DFT results

Within BEEF-vdW, Rh3Pt (I4/mmm, No. 139) is found to have a density of states within about 0.2 eV of the Fermi level of 1.551 states/eV per atom and a mean Fermi velocity of 4.078 10⁵ m/s.
A neutral magnesium-on-nickel antisite defect in MgScNi4 (F-43m, No. 216) (24-atom simulation cell, with respect to the elemental phases) was studied in LDA (remark: doubtful: it includes the strain energy of another functional's geometry), where its formation energy equals 0.8 eV.
A (0001) film of Au8AgZn6 (about 11 Å thick (on the ordered crystal's own axes), with Pd for the outermost Au) was studied in HISS (remark: doubtful), where its density of states within about 0.2 eV of the Fermi level equals 0.298 states/eV per atom.
YPd6Bi (P4/mmm, No. 123) was studied in BEEF-vdW, where its density of states within about 0.4 eV of the Fermi level equals 0.458 states/eV per atom.
Within GGA-PBEsol, BaSrAu3 (Amm2, No. 38) is found to have a formation energy of -0.7 eV per atom.
a (11-20)-oriented YInSe2 surface (R3m, No. 160) (4.0 Å thick film) was studied in GGA-PBEsol, where its surface energy equals 0.5 J/m².
An arsenic dopant on a selenium site in MgCdSe2 (P-4m2, No. 115) (1 out of 16) was studied in r²SCAN+rVV10, where its calculated widest gap near the Fermi level equals 1.151 eV and its calculated gap between filled and empty levels equals 0.379 eV.
Within r²SCAN, the neutral chlorine self-interstitial in RbGeVCl6 (P312, No. 149) (27-atom simulation cell, with respect to the elemental phases) is found to have a formation energy of -0.6 eV.
Ba3Ag4Sn2 (C2/m) was studied in r²SCAN+SOC, where its density of states within about 0.2 eV of the Fermi level equals 0.526 states/eV per atom.
LaYZn4Ga4 (Cmmm) was studied in PET-OMat-S (machine-learned potential), where its transverse speed of sound in a polycrystal equals 2.282 km/s and its elastic Debye temperature equals 282.4 K.
Within BLYP, a (100) surface slab of CaRuCuSi2 (≈8-Å-thick layer) is found to have a calculated band gap of 0.0 eV.
Within DD-r²SCANH, an aluminum dopant on a gallium site in H3GaNF3 (C2, No. 5) (1 out of 6) (remark: doubtful: the cells may differ in a second way, such as a distortion that only some of them made, so their differences needn't come from the stated change) is found to have a calculated widest gap near the Fermi level of 10.98 eV and a calculated gap between filled and empty levels of 10.98 eV.
Within HSE, a (110)-oriented La2AgP2O surface (C2/m, No. 12) (4.0 Å thick film) is found to have a calculated band gap of 1.2 eV.
A gallium dopant on a germanium site (8-fold site) in Y4Ni2SnGe4 (P-1, No. 2) (1 out of 12) was studied in r²SCAN, where its substitution energy equals 0.1 eV.
Cs2K2Na4TeSe3 (Pm) was studied in HSE, where its formation energy equals -1.2 eV per atom.
Within HSE, the (100) surface of RhNi4 (I4/m) (8.4 Å film) (remark: doubtful: the cells may be in different spin or electronic states, so their differences needn't come from the stated change) is found to have a magnetic moment of 1.0 μB per atom.
TaMo2S3Se3 (Cm) was studied in r²SCAN+rVV10, where its calculated band gap equals 0.0 eV.
Within r²SCAN, a (11-20)-oriented Co2Al5 surface (R-3m, No. 166) (6.9 Å thick film) is found to have a calculated band gap of 0.0 eV.
A neutral missing germanium atom (site 2 of 2) in Mo12PtGe3 (Pmmm, No. 47) (32-atom simulation cell, with respect to the elemental phases) was studied in optB88-vdW (remark: doubtful: it includes the strain energy of another functional's geometry), where its formation energy equals 2.5 eV.
A germanium dopant on a boron site in RbZn2BO3Cl2 (R32, No. 155) (1 out of 4) was studied in r²SCANh, where its calculated gap between filled and empty levels equals 2.241 eV, its net spin moment of the cell equals 1 μB and its largest spin moment on one atom equals 0.126 μB.
Ag substituting for Cu in NaTl3Cu4Te2O12 (C2/m) (1 in 8) was studied in PBE0 (remark: not the ground state), where its calculated widest gap near the Fermi level equals 2.643 eV, its calculated gap between filled and empty levels equals 2.643 eV and its largest spin moment on one atom equals 0.743 μB.
In substituting for Cd in CdCr2SnO6 (R3) (1 in 4) was studied in AK13, where its net spin moment of the cell equals 25 μB and its largest spin moment on one atom equals 3.128 μB.
TiAg2Cu3Al4 (Cm, No. 8) was studied in r²SCAN, where its volume equals 15 Å³ per atom.
Within r²SCAN, Al substituting for Ti in BaTiN2 (P4/nmm) (1 in 8) is found to have a lattice constant a of 3.964 Å, a lattice constant c of 8.069 Å, a mean distance from the doped site to its nearest neighbour of 1.893 Å and a change in volume per atom of -0.698 %.
A germanium dopant on a molybdenum site (site 1 of 2) in delta-molybdenum mononitride (P6_3mc, No. 186) (1 out of 16) was studied in r²SCAN-L (remark: doubtful: a reported test of magnetic order or of stability may not show what is said of it), where its substitution energy equals 4.2 eV.
Within HSEsol, a (311)-oriented L12 trinickel aluminide surface (4.2 Å thick film) is found to have a calculated band gap of 0.0 eV. Measurements on bulk Ni3Al (Cu3Au type, Pm-3m) find a band gap of 0 eV (a metal, no gap).
Within r²SCAN, a neutral missing arsenic atom in K3BiAs6Se12 (P-3, No. 147) (supercell of 44 atoms) is found to have a mean outward shift of the defect site's first shell of neighbours of -0.373 Å and a largest shift of a host atom of 1.616 Å.
Within r²SCAN, a tin dopant on an arsenic site in NaCdAs (Pnma, No. 62) (Sn doping level: 6.25%) is found to have a calculated gap between filled and empty levels of 0.000 eV.
The (010) surface of LaSbP2 (Cm) (4.0 Å film) was studied in PBEsol+D3(BJ), where its electron affinity equals 4.9 eV.
Within GGA-PBEsol, CeRuSn (C2/m) is found to have a volume of 22 Å³ per atom.
Within r²SCAN, Y4SnC2Bi (P-6m2, No. 187) is found to have a density of states within about 0.4 eV of the Fermi level of 0.291 states/eV per atom.
A manganese dopant on a chromium site in CrN (chromium nitride) (I4/mmm, No. 139) (1 out of 16) was studied in TASK (remark: doubtful: the moment doesn't fit the electron count, so bands are partly filled on this k-mesh), where its calculated gap between filled and empty levels equals 0.000 eV.